Calculated properties

Task: estimate the r²SCAN result for Ti₂PaSi₂C (space group P4/mmm).
Answer: magnetization M 0.00 μ_B/atom

Q: What does r²SCAN give for Nb₃Ba₂O₉ (space group P3̄m1)?
A: The magnetization M is 0.00 μ_B/atom.

Task: estimate the HSE06 result for Pd₂MnF₆ (space group R3).
Answer: magnetization M 0.56 μ_B/atom

Task: estimate the r2SCAN+U+rVV10 result for MoK₃Cl₅ (space group Cmcm).
Answer: magnetization M 0.00 μ_B/atom

Q: What does r²SCAN give for ZnBaO₂ (space group Pnma)?
A: The magnetization M is 0.00 μ_B/atom.

Q: What does r²SCAN give for elpasolite CoKCs₂F₆?
A: The magnetization M is 0.00 μ_B/atom.

Q: What does r²SCAN give for Re₂O₅F (space group Cmmm)?
A: The magnetization M is 0.00 μ_B/atom.

Task: estimate the r²SCAN result for Pd₉Ca₂B₅ (space group P3m1).
Answer: magnetization M 0.00 μ_B/atom